First-principles data

Within DFT (PBEsol), rutile TiO2 ((100) film clamped to the lattice of MoO2, space group C2) (remark: not checked against measurements) is found to have a lowest zone-centre optical mode frequency (24-atom cell, LO–TO splitting neglected) of 46 cm-1 and a highest zone-centre optical phonon frequency in the 24-atom cell without LO-TO splitting of 798 cm-1. Within r2SCAN+rVV10, a free-standing (011) film of 5 cation layers cut from polar orthorhombic (Pmn21) HfO2 (indexed on a 3.4 × 5.1 × 3.8 Å cell, at +1.5% biaxial strain, bare) (remark: not checked against measurements) is found to have a fraction of the bulk polar displacement present at the slab centre, along the bulk polar direction of 14 %, a mid-film cation–anion polar displacement (in-plane magnitude) of 0.008 Å and a mid-film polar displacement δ_z (cations relative to anions, z toward the positive face) of 0.041 Å.